[MACE-MPA-0 (machine-learned potential)] monoclinic K2ZnCdO3 (space group P21): transverse speed of sound in a polycrystal = 2.398 km/s, elastic Debye temperature = 307.8 K
[DFT-HSE06] monoclinic CdMg3ZnTe5 (space group Pm): theoretical band gap = 2.3 eV
[DFT-PBE] CoPd3 (space group Pm-3m), (111) surface, 8.9 Å film (remark: doubtful): density of states within about 0.2 eV of the Fermi level = 1.499 states/eV per atom
[DFT-PBEsol] NaCl-type LiH(110) surface, 18.3 Å slab: ionization potential = 4.2 eV